Simulation summary

| compound | system | theory | remark | result |
|---|---|---|---|---|
| amorphous InGaZnO₄ with a low mass density of 5.24 g cm⁻³ | Ga atom (bonded to 4 O; 4.00 Å from the defect) at an O vacancy (charge 0; the missing O was bonded to 2 Ga and 2 Zn; nearest metals Ga at 1.5 Å, Ga at 1.6 Å, Zn at 2.5 Å, Zn at 3.3 Å and Zn at 3.6 Å) | r2SCAN meta-GGA | such values missed their lab check; a learned potential made the glass | quadrupole coupling C_Q of ⁷¹Ga 21.8 MHz; field-gradient asymmetry η 0.64 |
| a-Ga₂O₃ | Ga atom (bonded to 5 O; to 4 O without the defect; 3.79 Å from the defect) at interstitial H (charge -1; as a hydroxyl; nearest metals Ga at 2.4 Å, Ga at 2.6 Å, Ga at 2.7 Å, Ga at 2.8 Å and Ga at 2.9 Å) | r2SCAN meta-GGA | such values missed their lab check; a learned potential made the glass; metals trap two of the electrons, and in HSE06 such forms are almost never as stable as charge +1; includes a lasting rearrangement of the glass | quadrupole coupling C_Q of ⁷¹Ga -14.6 MHz; field-gradient asymmetry η 0.52 |
| amorphous In-Ga-Zn oxide (In:Ga:Zn = 1:3:2) | Ga atom (bonded to 4 O; 2.93 Å from the defect) at an O vacancy holding one H (charge -1; as H on metal; the missing O was bonded to 2 In and 1 Ga; nearest metals Ga at 1.8 Å, In at 1.8 Å, In at 2.0 Å, Ga at 3.2 Å and Ga at 3.2 Å) | LAK on r2SCAN geometries | such values missed their lab check; a learned potential made the glass; it may ionize in a larger cell; metals trap two of the electrons, and in HSE06 such forms are almost never as stable as charge +1 | quadrupole coupling C_Q of ⁷¹Ga 14.3 MHz |
| non-crystalline In-Ga oxide of metal composition In:Ga = 1:1 | Ga atom (bonded to 5 O at 1.86 to 2.05 Å), defect-free, quenched sample 3 | HSE06 on r2SCAN geometries | such values missed their lab check; a learned potential made the glass | quadrupole coupling C_Q of ⁷¹Ga -19.0 MHz |